DFT results

compound	system	method	minimum bond distance r_min(Al–Ni) [Å]	longest Al–Ni bond length [Å]	shortest Al-Al bond distance [Å]	upper end of the Al–Al bond-length range [Å]	r(Al_surf–O_ads) [Å]
bare NiAl(110)	surface Al atom (bonded to 6 Ni and 4 Al, and to O of the adsorbate; 0.1 Å above the adsorbate-free surface's top heavy atom; one of 2 alike) beside intact adsorbed HCOOH, coverage 1.08 per nm²	r2SCAN+rVV10	2.43	2.68	2.82	3.01	1.80